Compound & Case & Functional & Remark & Ground-state spin multiplicity \\
\hline
gaseous CrOBr3⁺ & cation of: tribromooxochromium & ωB97M-V//ωB97X-D3(BJ) & a ground state's spin is unsure & 1 \\
gaseous ZrBr⁻ & anion of: zirconium monobromide & ωB97M-V//ωB97X-D3(BJ) & - & 3 \\
gaseous YF⁻ & anion of: yttrium monofluoride & ωB97M-V//ωB97X-D3(BJ) & more diffuse functions might bind the anion more & 2 \\
gaseous IrO2H⁺ & cation of: hydridodioxoiridium & ωB97M-V//ωB97X-D3(BJ) & - & 2 \\
gaseous TiH2⁺ & rearranged, cation of: titanium dihydride & ωB97M-V//ωB97X-D3(BJ) & - & 4 \\
gaseous V(SH)3⁺ & cation of: tris(sulfanyl)vanadium & ωB97M-V//ωB97X-D3(BJ) & - & 2 \\
gaseous IrCl4 & name: iridium tetrachloride & ωB97M-V//ωB97X-D3(BJ) & - & 4 \\
gaseous AlMe(iBu)⁻ & anion of: isobutyl(methyl)aluminium & ωB97M-V//ωB97X-D3(BJ) & - & 1 \\
gaseous Mo(NH2)⁻ & anion of: amidomolybdenum & ωB97M-V//ωB97X-D3(BJ) & - & 5 \\
gaseous MoCl4(PMe3)2 & name: tetrachlorobis(trimethylphosphine)molybdenum & ωB97M-V//ωB97X-D3(BJ) & - & 3 \\
gaseous Cu(acac)(NH3)⁺ & cation of: (acetylacetonato)(ammine)copper & ωB97M-V//ωB97X-D3(BJ) & - & 2 \\
gaseous Ru(CO)4(py) & py: pyridine & ωB97M-V//PBE0-D3(BJ) & - & 1 \\
gaseous NbOF2⁻ & anion of: difluorooxoniobium & ωB97M-V//ωB97X-D3(BJ) & - & 1 \\
gaseous B(CO) & name: carbonylboron & ωB97M-V//ωB97X-D3(BJ) & - & 4 \\
gaseous RuCp(SiH3)(CO)⁺ & cation of: carbonyl(cyclopentadienyl)(silyl)ruthenium & ωB97M-V//ωB97X-D3(BJ) & - & 2 \\
gaseous AlEt2 & - & ωB97M-V//PBE0-D3(BJ) & - & 2 \\